{"compound": "SrSnO", "space_group": "P21/m", "method": "r²SCAN", "density [g/cm³]": 5.18, "energy above competing phases [meV/atom]": 66, "cohesive energy [eV/atom]": 4.55, "states at Fermi level [per eV per atom]": 0.04}
{"compound": "TaSe", "space_group": "P21/m", "method": "r2SCAN+rVV10", "density [g/cm³]": 10.81, "energy above competing phases [meV/atom]": 21, "cohesive energy [eV/atom]": 6.25, "states at Fermi level [per eV per atom]": 0.21}
{"compound": "V2SiO4", "space_group": "Pnma", "method": "r2SCAN+U", "density [g/cm³]": 4.16}
{"compound": "antimony arsenide", "space_group": "R-3m", "experiment": "SbAs (allemontite, R-3m): density = 6 g/cm³", "method": "r2SCAN+rVV10", "density [g/cm³]": 6.26, "cohesive energy [eV/atom]": 2.92, "states at Fermi level [per eV per atom]": 0.068}
{"compound": "ScMo2N3", "space_group": "Fdd2", "method": "r²SCAN", "density [g/cm³]": 7.40, "energy above competing phases [meV/atom]": 11, "cohesive energy [eV/atom]": 6.02}
{"compound": "LaFe5P3", "space_group": "Cmcm", "method": "GGA-PBEsol", "density [g/cm³]": 7.21, "energy above competing phases [meV/atom]": 23, "states at Fermi level [per eV per atom]": 0.56}
{"compound": "InVTe3", "space_group": "R-3m", "method": "r2SCAN+rVV10", "density [g/cm³]": 5.76, "energy above competing phases [meV/atom]": 44, "cohesive energy [eV/atom]": 3.48}
{"compound": "La2PtAs2", "space_group": "P63/mmc", "method": "r²SCAN", "density [g/cm³]": 8.13, "energy above competing phases [meV/atom]": 8, "cohesive energy [eV/atom]": 5.47, "states at Fermi level [per eV per atom]": 0.13}
{"compound": "NbSn2Bi", "space_group": "P4/nmm", "method": "r2SCAN+rVV10", "density [g/cm³]": 8.10, "energy above competing phases [meV/atom]": 174, "cohesive energy [eV/atom]": 4.01, "states at Fermi level [per eV per atom]": 0.48}
{"compound": "PtInSi2", "space_group": "P21/m", "method": "r²SCAN", "density [g/cm³]": 8.02, "energy above competing phases [meV/atom]": 52, "cohesive energy [eV/atom]": 4.70, "states at Fermi level [per eV per atom]": 0.26}
{"compound": "MgAuScSiS4", "space_group": "P1", "method": "r2SCAN+rVV10", "density [g/cm³]": 4.35, "energy above competing phases [meV/atom]": 81, "cohesive energy [eV/atom]": 4.64, "states at Fermi level [per eV per atom]": 0.14}
{"compound": "GeBPO5", "space_group": "Pmmn", "method": "r2SCAN+rVV10", "density [g/cm³]": 2.71, "energy above competing phases [meV/atom]": 278, "cohesive energy [eV/atom]": 5.49}
{"compound": "NiHf2O5", "space_group": "P-1", "method": "r2SCAN+U", "density [g/cm³]": 9.37, "energy above competing phases [meV/atom]": 49}
{"compound": "lead(II) chloride", "space_group": "Fm-3m", "experiment": "PbCl2 (Pnma): cohesive energy = 2.74 eV per atom (heats of formation); PbCl2 (cotunnite, Pnma): density = 5.8 g/cm³ (specific gravity)", "method": "r²SCAN", "density [g/cm³]": 5.37, "energy above competing phases [meV/atom]": 19, "cohesive energy [eV/atom]": 3.18}
{"compound": "ScHfPt6", "space_group": "R-3m", "method": "r²SCAN", "density [g/cm³]": 18.12, "energy above competing phases [meV/atom]": 30, "cohesive energy [eV/atom]": 6.68, "states at Fermi level [per eV per atom]": 0.58}
{"compound": "SrIn2Ge6As2", "space_group": "P-3m1", "method": "r²SCAN", "density [g/cm³]": 5.38, "cohesive energy [eV/atom]": 3.57, "states at Fermi level [per eV per atom]": 0.007}